DFT results

r²SCAN on HSE06 geometries gives Zn on C's site in C in Fd-3m (charge 0, spin 1, about C2v symmetry, nucleus: C with 4 C at 1.49 to 1.56 Å, 1.49 Å from the atom with the most spin, mean of 4 alike) (remark: in a test radical the isotropic part was over 25% off the all-electron value) a ¹³C isotropic hyperfine parameter a_iso of -7.11 MHz and a ¹³C anisotropic hyperfine parameter b (A∥ = a + 2b) of 1.17 MHz.

HSE06 gives a H interstitial defect paired with P on the Si site (Hᵢ–P_Si) in β-silicon carbide (3C polytype, charge +1, spin 1/2, about C3v symmetry, nucleus: C with 4 Si at 1.86 to 1.89 Å, 4.37 Å from the atom with the most spin, mean of 3 alike) (remark: this charge is never the stable one) a ¹³C isotropic hyperfine parameter a_iso of 22.6 MHz, a ¹³C anisotropic hyperfine parameter b (A∥ = a + 2b) of 1.64 MHz, a local spin population from Voronoi analysis of 0.018 electrons, a s contribution to the site's PAW-sphere spin magnetisation of 0.003 electrons and a Np↑ − Np↓ in the atom's PAW sphere of 0.009 electrons.